potassium magnesium gallium oxide (KMg2GaO4) [I-42m, tetragonal] was studied in DFT-PBEsol (remark: doubtful), where its reciprocal of the direction-averaged inverse hole effective mass equals 1.719 m_0. Ca5Bi2O2 [P4/mmm] was studied in DFT-PBEsol, where its reciprocal of the direction-averaged inverse hole effective mass equals 0.175 m_0, its modulus of rigidity (Hill average) equals 34.40 GPa, its VRH-averaged elastic modulus E equals 85.30 GPa, its C11 equals 89.54 GPa, its C12 equals 53.68 GPa and its C13 equals 25.18 GPa. Within DFT (LDA), SnCaSeTe [Pmm2, orthorhombic] is found to have a reciprocal of the direction-averaged inverse hole effective mass of 0.094 m_0. Within DFT-r2SCAN, francium palladium hydride (FrPdH) [Cmcm, orthorhombic] (remark: doubtful) is found to have a reciprocal of the direction-averaged inverse hole effective mass of 1.493 m_0. Within N12, CaMnF6 [R-3m] (remark: doubtful) is found to have a reciprocal of the direction-averaged inverse hole effective mass of 4.896 m_0. Li3InAl2Te6 [I-4] was studied in SCAN, where its reciprocal of the direction-averaged inverse hole effective mass equals 0.462 m_0. Within DFT-PBEsol, BaCu2TiTe3Se [P1] is found to have a reciprocal of the direction-averaged inverse hole effective mass of 0.373 m_0, a modulus of rigidity (Hill average) of 14.65 GPa, a VRH-averaged elastic modulus E of 38.45 GPa, a ν (Hill average) of 0.312 and an aggregate compressional wave velocity VP of 3.103 km/s. Within N12, lead manganese fluoride (PbMnF6) [R-3m, rhombohedral] (remark: doubtful) is found to have a reciprocal of the direction-averaged inverse hole effective mass of 3.569 m_0.